Calculated properties

Crystal  Space group  Theory  Result
NbFeO₃F  P2₁/m  r2SCAN+U  electric field gradient (EFG) Vzz at iron nuclei 9.13 ×10²¹ V/m²; ηQ(Fe) 0.73; electric field gradient (EFG) Vzz at niobium nuclei 6.07 ×10²¹ V/m²; ηQ(Nb) 0.46; absolute value of eQV_zz/h at the niobium nucleus 47.0 MHz; frequency of the uppermost Nb NQR line 7.70 MHz
Fr₃BAs₂  C2/c  r2SCAN+rVV10  electric field gradient (EFG) Vzz at boron nuclei -2.59 ×10²¹ V/m²; ηQ(B) 0.01; absolute value of eQV_zz/h at the boron nucleus 2.55 MHz; frequency of the uppermost B NQR line 1.27 MHz; electric field gradient (EFG) Vzz at arsenic nuclei -3.05 ×10²¹ V/m²; ηQ(As) 0.53
InTeS₂  R3̄m  r2SCAN+rVV10  electric field gradient (EFG) Vzz at sulfur nuclei 4.86 ×10²¹ V/m²; ηQ(S) 0.00; absolute value of eQV_zz/h at the sulfur nucleus 8.16 MHz; frequency of the uppermost S NQR line 4.08 MHz
NaScGeTe3  P21/m  r2SCAN+rVV10  electric field gradient (EFG) Vzz at sodium nuclei 0.59 ×10²¹ V/m²; ηQ(Na) 0.01; absolute value of eQV_zz/h at the sodium nucleus 1.47 MHz; frequency of the uppermost Na NQR line 0.737 MHz; electric field gradient (EFG) Vzz at scandium nuclei -0.74 ×10²¹ V/m²; ηQ(Sc) 0.03
Pt₄IrRh₄  I4/mmm  r2SCAN  electric field gradient (EFG) Vzz at rhodium nuclei -1.20 ×10²¹ V/m²; ηQ(Rh) 0.36
AuAsO₄  C2/c  r2SCAN  electric field gradient (EFG) Vzz at arsenic nuclei 1.32 ×10²¹ V/m²; ηQ(As) 0.62; absolute value of eQV_zz/h at the arsenic nucleus 9.90 MHz; frequency of the uppermost As NQR line 5.26 MHz
Zr2Sb2S7  Imm2  r2SCAN+rVV10  electric field gradient (EFG) Vzz at antimony nuclei -21.7 ×10²¹ V/m²; ηQ(Sb) 0.48; absolute value of eQV_zz/h at the antimony nucleus 285 MHz; frequency of the uppermost Sb NQR line 82.2 MHz
IrLa₃Br₃  I4₁32  r2SCAN+rVV10  electric field gradient (EFG) Vzz at lanthanum nuclei -4.34 ×10²¹ V/m²; ηQ(La) 0.97; absolute value of eQV_zz/h at the lanthanum nucleus 21.6 MHz; frequency of the uppermost La NQR line 4.16 MHz; electric field gradient (EFG) Vzz at bromine nuclei 3.89 ×10²¹ V/m²; ηQ(Br) 0.36
Mg8Pt2Ag  C2/m  r2SCAN  electric field gradient (EFG) Vzz at silver nuclei -3.31 ×10²¹ V/m²; ηQ(Ag) 0.73
Bi₅Sn₂In₄  C2/m  r2SCAN+rVV10  electric field gradient (EFG) Vzz at tin nuclei -10.1 ×10²¹ V/m²; ηQ(Sn) 0.27
SnAlAgS₄  Imma  r2SCAN  electric field gradient (EFG) Vzz at silver nuclei -3.47 ×10²¹ V/m²; ηQ(Ag) 0.80; electric field gradient (EFG) Vzz at aluminum nuclei -0.44 ×10²¹ V/m²; ηQ(Al) 0.82; absolute value of eQV_zz/h at the aluminum nucleus 1.56 MHz; frequency of the uppermost Al NQR line 0.424 MHz
type-I clathrate Ge₁₉P₄Br₄  -  r2SCAN  electric field gradient (EFG) Vzz at phosphorus nuclei -0.029 ×10²¹ V/m²; ηQ(P) 0.00